B2 FeCo (Pm-3m) by DFT-PBE → ρ 8.232 g cm⁻³, average distance from each atom to its closest neighbor 2.468 Å, unit-cell parameter a 2.850 Å, ⟨d⟩ from the Fe site to its 8 NNs 2.468 Å; vs experiment: density = 8.23 g/cm³ (wairauite, calculated from X-ray cell), a = 2.856 Å (wairauite)
Si7C3Ge4 (Imm2), at 5 GPa by GFN1-xTB (tight binding) → atomic volume 16 Å3/atom